Simulation summary

W on Ga's site with added H near the interface of amorphous Al2O3 on β-Ga2O3(-201), 0.3 Å into the β-Ga2O3 from interface 1 by HISS (remark: one site in one model; shallow levels aren't counted; the passivant doesn't stay bonded at the defect) -> favored defect charge state with the Fermi level at EV of β-Ga₂O₃ 4 e, equilibrium charge state for EF at EC of β-Ga₂O₃ 0.00 e